DFT results

With r2SCAN, we obtain for Sc4InC2S (P-6m2, no. 187) an a of 3.398 Å, a c of 13.63 Å, a ρ_calc of 4.272 g cm⁻³, an average nearest-neighbor distance ⟨dNN⟩ of 2.469 Å and a minimum nearest-neighbour distance of 2.301 Å.
Calculations on a neutral Mo-on-Nb antisite (Mo_{Nb}) (site 3 of 3) in Nb3Mo4 (R3m, no. 160) (Mo-rich case, periodic cell with 28 atoms) with MACE-MPA-0 (machine-learned potential) yield an E_f of -0.19 eV.
Calculations on the Ga2SiSe (110) surface (I-42d, no. 122) (8.0 Å thick film) with LDA (remark: doubtful: it includes the strain energy of another functional's geometry) yield an E_surf of 0.78 J/m^2.
Calculations on a neutral missing O atom (V_{O}) in scheelite LuPO4 (24-atom supercell, elemental reference states) with SOGGA11 (remark: doubtful: it includes the strain energy of another functional's geometry) yield an E_f of 4.03 eV.
Calculations on the Sc4Au2CuGa (11-20) surface (R-3m, no. 166) (7.0 Å thick film) with PBEsol yield an E_surf of 1.31 J/m^2.
Calculations on Sn substituting for Al (site 3 of 3) in In2Al5Sb7 (I-4m2) (1 in 10) with r2SCAN yield a substitution energy of 1.28 eV.
Calculations on MgSiO3 post-perovskite with HSE06 yield a ΔHf of -2.73 eV atom⁻¹. Experiment gives MgSiO3 (enstatite, Pbca) a formation enthalpy of -1545.6 kJ/mol (298.15 K).
With r2SCAN, we obtain for the HfTi3Bi2P2 (11-20) surface (P3m1, no. 156) (3.7 Å thick film) a work function Φ of 4.58 eV.